C<sub>11</sub>H<sub>17</sub>NO<sub>3</sub> (P1, no. 1) was studied in r2SCAN+rVV10, where its effective mass of holes at 6° to the b-axis equals 3.4 m_e and its hole effective mass at 10° from [111] equals 8.3 m_e.
Within r2SCAN+rVV10, La5AlSe4 (I4/m) is found to have an imaginary dielectric function ε<sub>2</sub> (interband only) at 3 eV of 4.1 and an imaginary dielectric function ε<sub>2</sub> (interband only) at 5 eV of 6.8.
Within DFT-r2SCAN, Sr2CaAl (P4/mmm) is found to have a product of resistivity and electron mean free path along the least favourable axis of 24.1 ×10⁻¹⁶ Ω m².
Ba3Pd4In2 (C2/m) was studied in DFT-r2SCAN, where its σ<sub>abs</sub>/V for a small spherical nanoparticle in water at λ = 400–700 nm equals 27 μm²/μm³ and its σ<sub>abs</sub>/V for a small spherical nanoparticle in water at λ = 700–1350 nm equals 6.9 μm²/μm³.